First-principles data

Formula	Case	Functional	Distance from the H atom to its nearest neighbour, Hf (charge -1) [Å]	Displacement of the H atom from the lattice site (charge -1) [Å]
ferroelectric orthorhombic HfO₂	hydrogen substitutional on oxygen, substitutional site 4a, first coordination shell 4 × Hf and 3 × O, average site-to-neighbour distance 2.33 Å	HSE	1.94	1.45